CH3CH2I(ads) → CH2CH2I(ads) + H(ads) on Mo(110) at a CH2CHCH2 precoverage of 2.7 nm⁻², A = 1.12 nm² by optB88-vdW//rev-vdW-DF2 (remark: the same calculation in rev-vdW-DF2 missed its lab check on clean surfaces' barriers; the barrier may be too high, as the path starts above the reactants' lowest state; any barrier to entering the layer is left out; the saddle is mainly another motion than the bond's breaking; further bonds break past the saddle) => TS energy vs. gas-phase reactant -0.82 eV
surface reaction SiI2(ads) → SiI(ads) + I(ads) on C49-TiSi2(021) with Si termination (lattice parameters a < c < b) by RPBE//rev-vdW-DF2 (remark: the saddle has no imaginary mode on a rigid slab) => TS energy vs. gas-phase reactant -1.29 eV
MoOCl4* dissociation to MoOCl3* + Cl* over Si-precovered, Si-terminated tetragonal MoSi2(112) (16.9 adatoms/nm²), A = 1.24 nm² by rev-vdW-DF2 (remark: this method missed its lab check on clean surfaces' barriers; the layer has a lower arrangement that the search missed; the saddle has no imaginary mode on a rigid slab; the surface itself rearranges; counts from the reactant's rearranged layer; the saddle is mainly another motion than the bond's breaking) => TS energy vs. gas-phase reactant -2.39 eV, ΔETS relative to the clean surface (gas-phase reference for both) 0.33 eV
reaction Ir(MeCp)(chd)* → Ir(cyclo[C(CH2)CHCHCHCH])(chd)* + H* on Ir(111) precovered with 5.0 O per nm², 1.61 nm² cell, chd: 1,3-cyclohexadiene by optB88-vdW//rev-vdW-DF2 (remark: the same calculation in rev-vdW-DF2 missed its lab check on clean surfaces' barriers; any barrier to entering the layer is left out) => TS energy vs. gas-phase reactant -0.59 eV
AlCl2I(ads) → AlClI(ads) + Cl(ads) on RhAl(110) with mixed Al/Rh termination by RPBE//rev-vdW-DF2 (remark: the saddle has no imaginary mode on a rigid slab) => TS energy vs. gas-phase reactant -1.21 eV
reaction Ru(C6H6)(chd)* → Ru(cyclo[CCHCHCHCHCH])(chd)* + H* on Ru(0001) precovered with 1.3 chd per nm², 1.59 nm² cell, chd: 1,3-cyclohexadiene by rev-vdW-DF2 (remark: this method missed its lab check on clean surfaces' barriers; the search may have missed a lower arrangement of the layer; any barrier to entering the layer is left out) => TS energy vs. gas-phase reactant -0.61 eV
decomposition of surface-bound C2H4 to 2 surface-bound CH2 fragments on the Cu(111) facet by RPBE//rev-vdW-DF2 (remark: the saddle has no imaginary mode on a rigid slab) => TS energy vs. gas-phase reactant 2.22 eV
surface reaction SiH2F2_ads → SiH2F_ads + F_ads on single-crystal Rh(111) by optB88-vdW//rev-vdW-DF2 (remark: the same calculation in rev-vdW-DF2 missed its lab check; it probably has a faster way to split; only an estimate, as no saddle converged; a reactant or product has no intact minimum) => TS energy vs. gas-phase reactant -0.26 eV
reaction Ni(iPr-amd)2* → Ni(CH3CH(CH2)NC(CH3)NCH(CH3)CH3)(iPr-amd)* + H* on Al/Ni-terminated NiAl(110) precovered with 7.3 CH3 per nm², 1.64 nm² cell, iPr-amd: N,N'-diisopropylacetamidinate by RPBE//rev-vdW-DF2 => TS energy vs. gas-phase reactant 3.40 eV
reaction Al(CH2CHCH2)(N(CH3)2)2* → Al(N(CH3)2)2* + CH2CHCH2* on Al/Co-terminated CoAl(110) by RPBE//rev-vdW-DF2 => TS energy vs. gas-phase reactant -0.69 eV
elementary step Si3H8* → SiH3SiH2* + SiH3* on CoSi(100) with mixed Co/Si termination by rev-vdW-DF2 (remark: this method missed its lab check; it probably has a faster way to split) => TS energy vs. gas-phase reactant -3.07 eV